DFT results

Within LDA on r2SCAN+rVV10 geometries, a freestanding (001)-oriented rutile TiO₂ (P42/mnm) film 10 cation layers thick (2×2 cell, with 4 H2O taken up on each face per 84 Å² cell) (remark: not checked against measurements; these methods wrongly put other TiO2 phases below rutile) is found to have an energy above the bulk rutile polymorph (P42/mnm) plus free H₂O at 0 K of 61.2 meV per cation.